all-amorphous ZrO2-on-Al2O3 stack, O atom (bonded to 3 Zr at 2.12 to 2.25 Å; 2.8 Å from the defect's centre; 4.2 Å into the amorphous ZrO2 from the interface) at an O vacancy (charge 0; 5.5 Å into the amorphous ZrO2 from the interface) in a stack; r2SCAN ΔSCF on HSE06 geometries (remark: atoms' shifts narrowly missed their lab check; one small model of the interface); O 1s CLS vs. mean BE inside defect-free a-ZrO2: -0.28 eV
gaseous nitrosyl fluoride (FNO), O atom (bonded to N), isolated molecule; CCSD(T) with a fixed core hole on r2SCAN+rVV10 geometries (remark: less sure, as its T1 diagnostic is high); XPS chemical shift of O 1s vs. O bonded to 2 H in H2O(g): 4.02 eV
amorphous InGaO_x (In/Ga = 1/2), O atom (neighbours Ga at 1.89 Å (which has 4 O), Ga at 1.89 Å (3 O), In at 2.18 Å (5 O); 2.8 Å from the defect) at interstitial H (charge -1; as H on metal; nearest metals Ga at 1.6 Å, Ga at 2.2 Å, Ga at 2.6 Å, In at 2.8 Å and Ga at 3.1 Å); r2SCAN ΔSCF (remark: not checked against measurements; a learned potential made the glass; usually not the lowest form at this charge; without the cell's charged background, about 0.2 eV higher per unit of positive charge); O 1s BE shift vs. mean O BE of the defect-free film: -0.13 eV
MIM structure with a monoclinic ZrO2(010) dielectric, TiN(001) electrodes and 5.5 × 10¹⁴ cm⁻² of excess O, O atom (bonded to 1 Al at 1.71 Å and 2 Zr at 1.99 to 2.74 Å; bonded to the added Al; 2.1 Å into the monoclinic ZrO2(010) from the electrode's outer plane) at Al on Ti's site (1.0 Å outside the electrode's outer plane) in a stack; LAK ΔSCF on r2SCAN geometries (remark: atoms' shifts narrowly missed their lab check; one small model of the interface; atoms move off their sites); O 1s BE shift vs. the same atom without the defect: 0.60 eV
A-La2O3, O–Ge defect pair (O_i–Ge_La), charge -1, on the O site with 4 La at 2.37 to 2.45 Å, atom: O with 1 Ge at 1.80 Å and 3 La at 2.55 to 2.67 Å, 1.8 Å from the defect; PBEsol ΔSCF on r2SCAN geometries (remark: such values missed their lab check); O 1s binding energy shift with respect to the corresponding site in the pristine bulk: 0.80 eV; O 1s core-level binding energy shift relative to the average over O sites in the perfect crystal: 0.93 eV
a-InGaZnO (In:Ga:Zn = 1:2:1), O atom (of a hydroxyl; neighbours Ga at 2.09 Å (which has 5 O), In at 2.13 Å (6 O), In at 2.48 Å (5 O); H at 0.964 Å; 0.96 Å from the defect) at interstitial H (charge -1; as a hydroxyl; nearest metals Ga at 2.3 Å, Ga at 2.4 Å, In at 2.5 Å, Ga at 2.6 Å and In at 2.9 Å); LAK ΔSCF on r2SCAN geometries (remark: a learned potential made the glass; metals trap two of the electrons, and in HSE06 such forms are almost never as stable as charge +1; includes a lasting rearrangement of the glass; without the cell's charged background, about 0.2 eV higher per unit of positive charge); O 1s BE shift vs. mean O BE of the defect-free film: 0.95 eV
amorphous In-Ga oxide (In:Ga = 2:1), hydroxyl's O at interstitial H (charge -1; with two electrons trapped on metals); r2SCAN ΔSCF (remark: a learned potential made the glass; without the cell's charged background, about 0.2 eV higher per unit of positive charge; most sites may ionize in a larger cell; some sites aren't minima in HSE06; some sites include a lasting rearrangement of the glass; most sites are probably less stable than at charge +1); average O 1s BE shift for the 4 sites with 1 In and 1 Ga nearest neighbors (vs. the O mean in the defect-free film): 1.30 eV
amorphous InGaO_x (In/Ga = 3/1), O atom (neighbours Ga at 1.94 Å (which has 5 O), In at 2.05 Å (6 O), In at 2.09 Å (6 O)), quenched, defect-free, sample ID 7; HSE06 ΔSCF on r2SCAN geometries (remark: not checked against measurements; a learned potential made the glass); O 1s BE shift vs. mean O BE of the defect-free film: -0.31 eV
hydroxylated rutile SnO2(110), with 4.7 terminal OH and 4.7 bridging OH per nm², O atom (in CHO2; bonded to C, and to Sn of the surface) of the adsorbed product of the step OH* + HCOOH → O2CH* + H2O, coverage 0.78 per nm²; r2SCAN ΔSCF on r2SCAN+rVV10 geometries (remark: not checked against measurements; the product may have lower forms); O 1s core-electron binding energy shift (ΔCEBE) relative to O bound to C in an isolated HCOOH molecule: -1.44 eV; O 1s BE shift, initial-state part (reference: O bonded to C in gas-phase HCOOH): 0.66 eV; O 1s BE shift due to final-state effects, referenced to O bound to C in HCOOH vapor: -2.10 eV
all-amorphous HfO2-on-InGaZnO4 stack, O atom (bonded to 1 Ga at 1.84 Å and 2 In at 2.11 to 2.26 Å; 1.5 Å from the defect's centre; 5.0 Å into the amorphous InGaZnO4 from the interface) at interstitial H (charge +1; 4.0 Å into the amorphous InGaZnO4 from the interface) in a stack; PBEsol ΔSCF on HSE06 geometries (remark: atoms' shifts narrowly missed their lab check; one small model of the interface); O 1s CLS vs. mean BE inside defect-free a-InGaZnO4: 0.20 eV; initial-state part of ΔEB(O 1s) w.r.t. the mean EB of interior sites in amorphous InGaZnO4 with the defect absent: 0.14 eV; final-state contribution to the O 1s core-level shift relative to the mean line inside defect-free amorphous InGaZnO4: 0.06 eV
non-crystalline In2O3, O atom (neighbours In at 2.06 Å (which has 5 O), In at 2.07 Å (5 O), In at 2.07 Å (6 O); 2.51 Å from the defect) at an O vacancy (charge 0; the missing O was bonded to 4 In; nearest metals In at 1.9 Å, In at 2.0 Å, In at 2.4 Å, In at 2.5 Å and In at 3.6 Å); LAK ΔSCF on r2SCAN geometries (remark: not checked against measurements; a learned potential made the glass; it may ionize in a larger cell); O 1s BE shift vs. mean O BE of the defect-free film: -0.10 eV
amorphous GaZnO_x (Ga/Zn = 5/1), random atom, in the absence of defects; r2SCAN ΔSCF (remark: not checked against measurements; a learned potential made the glass); average O 1s chemical shift from the mean oxygen binding energy in the defect-free film (64 sites): -0.04 eV; O 1s core-level shift (CLS) from the mean O 1s BE of the defect-free film, minimum across 64 sites: -1.10 eV; XPS binding-energy shift of O 1s from the oxygen average in the defect-free film (highest value among 64 sites): 0.83 eV; 1σ width of the O 1s core-level shift (CLS) distribution for 64 sites: 0.42 eV; average O 1s BE shift for the 27 sites with 2 Ga and 1 Zn nearest neighbors (vs. the O mean in the defect-free film): -0.17 eV; average O 1s chemical shift for oxygen bonded to 3 Ga (26 sites, relative to the mean oxygen binding energy in the defect-free film): 0.12 eV
hydroxylated monoclinic ZrO2(-111) surface (4.5 bridging OH/nm²), O atom (bonded to C and Si; one of 3 alike) of intact adsorbed (3-aminopropyl)triethoxysilane, adsorbed at a surface density of 0.75 × 10¹⁴ per cm²; r2SCAN ΔSCF on r2SCAN+rVV10 geometries (remark: not checked against measurements; a bond of the surface opens); core-level O 1s binding-energy shift (relative to O bonded to C and Si in gaseous APTES): 0.30 eV; initial-state part of the O 1s shift (relative to O bonded to C and Si in gaseous APTES): 1.02 eV; final-state (screening) part of the O 1s shift (relative to O bonded to C and Si in gaseous APTES): -0.72 eV
W(001)/o-Hf0.5Zr0.5O2/W(001) capacitor with an excess of 6.0 O/nm², O atom (bonded to 3 W at 2.08 to 2.29 Å and 1 Zr at 2.22 Å; 1.4 Å from the defect's centre; 0.3 Å outside the electrode's outer plane that the polarization points towards) at a W vacancy (in the electrode's outer plane that the polarization points towards) in a stack; LAK ΔSCF on r2SCAN geometries (remark: atoms' shifts narrowly missed their lab check; one small model of the interface; the stack has a lower, rebuilt form; includes a wider rearrangement of the stack; atoms move off their sites); O 1s BE shift vs. the same atom without the defect: -0.60 eV
amorphous InZnO_x (In/Zn = 1/5), O atom (of a hydroxyl; neighbours Zn at 1.99 Å (which has 5 O), Zn at 2.03 Å (4 O), In at 2.57 Å (4 O); H at 0.994 Å; 0.99 Å from the defect) at interstitial H (charge -1; as a hydroxyl; nearest metals Zn at 2.4 Å, Zn at 2.4 Å, Zn at 2.7 Å, Zn at 2.7 Å and Zn at 3.0 Å); r2SCAN ΔSCF (remark: a learned potential made the glass; it may ionize in a larger cell; metals trap two of the electrons, and in HSE06 such forms are almost never as stable as charge +1; includes a lasting rearrangement of the glass; without the cell's charged background, about 0.2 eV higher per unit of positive charge); O 1s BE shift vs. mean O BE of the defect-free film: 0.69 eV
a-InGaZnO (In:Ga:Zn = 1:3:2), O atom (neighbours Ga at 1.81 Å (which has 4 O), Ga at 1.82 Å (4 O); 3.42 Å from the defect) at an O vacancy with one H 2.1 Å away (charge -1; as H on metal; the missing O was bonded to 1 In, 1 Ga and 1 Zn; the metals nearest to the vacant site are Zn at 1.5 Å, Ga at 1.6 Å, In at 2.4 Å, Ga at 3.1 Å and Zn at 3.3 Å); LAK ΔSCF on r2SCAN geometries (remark: not checked against measurements; a learned potential made the glass; the structure isn't a minimum in HSE06; metals trap two of the electrons, and in HSE06 such forms are almost never as stable as charge +1; without the cell's charged background, about 0.2 eV higher per unit of positive charge); O 1s BE shift vs. mean O BE of the defect-free film: -0.64 eV